{"compound": "a-InGaZnO4 (cooling rate 3 K/ps)", "system": "O atom (bonded to 2 In and 2 Ga; 3.04 Å from the defect) at interstitial H (charge -1; as a hydroxyl; nearest metals Ga at 2.4 Å, Ga at 2.4 Å, In at 2.6 Å, In at 2.7 Å and In at 2.9 Å)", "method": "r2SCAN", "remark": "not checked against measurements; a learned potential made the glass; metals trap two of the electrons, and in HSE06 such forms are almost never as stable as charge +1; without the cell's charged background, about 0.2 eV higher per unit of positive charge; with the core hole its sign may differ", "O 1s binding energy shift in the initial-state approximation, relative to the O mean in the pristine film [eV]": 0.15, "initial-state O 1s core-level binding energy shift relative to the same atom in the defect-free structure [eV]": -0.08}